Computed values

When the gas-phase dissociative ionization e⁻ + PtMe2(PMe3) → PtMe(PMe3) + CH3⁺ + 2 e⁻ is calculated with PBE0-D3(BJ)//ωB97X-D3(BJ) (remark: not checked against measurements), the thermochemical threshold at 0 K is 12.41 eV.
We ran r²SCAN-D4//ωB97X-D3(BJ) on the gas-phase dissociative electron attachment e⁻ + YCl2(NMe2) → YCl(NMe2) + Cl⁻ (remark: not checked against measurements) and found that its thermochemical threshold at 0 K is 1.83 eV.